DFT-r2SCAN run on tetragonal AgZn2InTe4(102) slab [I-42m] finished: ionization potential = 5.3 eV
DFT-r2SCAN run on CaCl2 [Pbca], (121) surface finished: ionization potential = 7.5 eV
r2SCAN+rVV10 run on orthorhombic Na2AuAs(100) slab [Cmcm] finished: ionization potential = 2.4 eV
r2SCAN+rVV10 run on tetragonal MgAs4(103) slab [P4_12_12] finished: ionization potential = 5.1 eV
DFT-r2SCAN run on K-phase YSiO2N(112) slab [C2/c] finished: ionization potential = 6.0 eV
DFT-r2SCAN run on Gd3AuO6 [P-1], (1-10) surface finished: ionization potential = 5.9 eV
DFT-r2SCAN run on orthorhombic Mg3MoN4(010) slab [Pmn2_1] finished: ionization potential = 4.8 eV
r2SCAN+rVV10 run on Ag2HfTe3 [C2/m], (20-1) surface finished: ionization potential = 5.1 eV
DFT-r2SCAN run on monoclinic Cu2ZnSiTe2Se2(100) slab [C2] finished: ionization potential = 4.7 eV
DFT-r2SCAN run on hexagonal Ba3SrTa2O9(0001) slab [P6_3/mmc] finished: ionization potential = 3.2 eV
DFT-r2SCAN run on triclinic La2B4O9(10-1) slab [P-1] finished: ionization potential = 7.1 eV
r2SCAN+U+rVV10 run on monoclinic Cs4Cu3F10(20-1) slab [C2/m] finished: ionization potential = 5.1 eV
r2SCAN+rVV10 run on dry ice (CO2), (111) face finished: ionization potential = 9.2 eV
DFT-r2SCAN run on orthorhombic Sr4CoNbO8(010) slab [Cmmm], no spin finished: ionization potential = 3.0 eV
DFT-r2SCAN run on barium chlorapatite (Ba5(PO4)3Cl), (10-12) face finished: ionization potential = 4.7 eV
r2SCAN+rVV10 run on triclinic KAg2BiS3(010) slab [P-1] finished: ionization potential = 4.1 eV